Calculated properties

According to PBEsol, Cu₂Cs₂Cl₃Br₃ (space group #8) has a volume of 28 Å³ per atom.

According to rev-vdW-DF2, rock-salt GeS (space group #225) has a lattice constant a of 5.411 Å, a density of 4.389 g/cm³, a mean distance to the nearest neighbour of 2.705 Å and a shortest distance from Ge to another atom of 2.705 Å. In the lab, GeS (amorphous) shows a density of 3.31 g/cm³ (freshly precipitated powder).

According to r2SCAN, Ti₂LaKO₆ (space group #225) (remark: doubtful) has a hole mass (harmonic mean over directions) of 1.243 m_e.

At the Tersoff (force field) level, Ge7Si (space group C2/m) (+0.5% biaxial strain in the (001) plane) shows an energy relative to the unstrained cell of 0.624 meV/atom and a mean in-plane stress, positive in tension of 0.889 GPa.

At the PBEsol level, NbV3O8 (space group Cmmm) (+3.38% shear strain between [001] and [010]) shows a mean distance to the nearest neighbour of 1.929 Å, a shortest distance from V to its first shell of neighbours of 1.900 Å and a longest distance from V to its first shell of neighbours of 1.968 Å.

According to r2SCAN, SnVS₄ (space group #156) (-2.25% biaxial strain in the (0001) plane, other dimensions held) has a net moment of 0.2 μB per atom.

At the PBE+D3(BJ) level, PtTiTe₄ (space group #10) (at 6 GPa) shows a net moment of 0.0 μB per atom.

According to PBEsol, Nb₃Zr₂C₂N₃ (space group #160) (at 6 GPa) has a volume of 11 Å³ per atom.

According to PBEsol, NaLiNb2O6 (space group R3) (at 2 GPa) has a lattice constant a of 5.302 Å, a lattice constant c of 13.73 Å, a density of 4.647 g/cm³ and a mean distance to the nearest neighbour of 1.952 Å.

According to PET-MAD-S 1.6 (machine-learned potential), PbTaS₂ (space group #194) (-0.8% biaxial strain in the (0001) plane) has an energy relative to the unstrained cell of 1.654 meV/atom and a mean in-plane stress, positive in tension of -1.516 GPa.

At the r²SCAN+rVV10 level, B2NP (space group C2/m) shows a theoretical smallest direct gap of 1.361 eV.

According to r2SCAN, AlB₃N₄ (space group #44) has a theoretical smallest direct gap of 3.271 eV.

At the PBE level, AlLuO₃ (space group #12) shows a density of 7.085 g/cm³, a mean distance to the nearest neighbour of 1.969 Å, a lattice constant a of 11.34 Å, a lattice constant b of 3.141 Å, a lattice constant c of 6.812 Å and a β of the conventional cell of 104.9 °. Measurements on AlLuO3 (Pnma) find a density of 8.4 g/cm³ (298 K, Ce-activated).

According to PBE, TaSbO₅ (space group #6) (+3.6% uniaxial strain along [010], other dimensions held) (remark: without LO-TO splitting) has a top optical phonon of 851 cm⁻¹.

According to PBEsol, SnHfO₄ (space group #14) (remark: without LO-TO splitting) has a top optical phonon of 767 cm⁻¹.

According to PBE+D3(BJ), ZrMoS4 (space group P-6m2) has a bulk modulus of 52 GPa.